Simulation summary

Formula, Case, Method, Remark, Result
"aq. Br2 oxidation of Ga(OH)2(H2O)-SbH2 (Ga-Sb bond, GaSb cluster model)", "extra explicit H2O: 3, etchant: 1 mol/L, reaction type: multistep oxidation", ωB97M-V/SMD//B3LYP-D4, this method missed its lab check; includes the metal's uptake of water; the metal may hold too few waters, electronic energy of the first intermediate relative to the separated reactants (with the bond whole and no new group other than water on the metal after the oxidant has split) -251.2 kJ/mol; electronic energy of the second intermediate relative to the separated reactants (with the bond whole and no new group other than water on the metal after the oxidant has split) -279.3 kJ/mol; third-step (Ga–Sb bond scission) transition-state electronic energy relative to the reactants at infinite separation -283.1 kJ mol⁻¹; electronic energy ΔE of the product complex referenced to the free reactants -348.3 kJ mol⁻¹
the aqueous cleavage of the Ga-N bond of Ga(OH)2(H2O)-NHGa(OH)2(H2O) (a cluster model of GaN) by two HF, "3 further explicit waters, etchant at 1 mol/L, its parts already together, a path on which the metal first binds the new group", ωB97M-V/SMD//B3LYP-D4, "this method missed its lab check; includes the metal's uptake of water; the metal may hold too few waters; forms with a further bridge, which can be much lower, were left out", "E_el(INT1, bond intact, new non-water group on the metal) − E_el(separated reactants) -132.0 kJ mol⁻¹"